Calculated properties

1. the aqueous oxidation of the Si-Si bond of SiF2-Si on an edge of a ten-atom cage cut from silicon and capped with H, as on a (100) face (a cluster model of silicon) by HO2⁻, 3 further explicit waters, etchant at 1 mol/L, multistep oxidation: ωB97M-V/SMD//B3LYP-D4 (remark: this method missed its lab check; rough, as its top isn't a saddle) gas-phase electronic energy component of the Gibbs free energy of activation at 25 °C -90.6 kJ/mol, continuum solvation term of the activation Gibbs energy ΔG‡ at 25 °C 54.2 kJ/mol, zero-point energy contribution to the Gibbs free energy of activation at 25 °C 6.4 kJ/mol, thermal enthalpy contribution to ΔG‡ at 25 °C 0.4 kJ/mol, −TΔS contribution to ΔG‡ at 25 °C 55.4 kJ/mol